DFT results

[DFT-HSE06] monoclinic HfO2 [P21/c], Si on Hf's site next to interstitial Li, in its lowest form at each charge (remark: not checked against measurements): (+1/-1) charge transition level above the VBM at -1.5% hydrostatic volume change = 4.684 eV, (+1/-1) charge transition level above the VBM at +1.5% hydrostatic volume change = 4.413 eV, Fermi level above E_V at which the stable charge state changes between +1 and -1, with -2% biaxial strain in the (001) plane = 5.041 eV, Fermi level above E_V at which the stable charge state changes between +1 and -1, with +2% biaxial strain in the (001) plane = 4.120 eV, thermodynamic transition level ε(+1/-1) relative to the valence band maximum, uniaxial stress along [100] giving -1% strain = 4.652 eV, thermodynamic transition level ε(+1/-1) relative to the valence band maximum, uniaxial stress along [100] giving +1% strain = 4.425 eV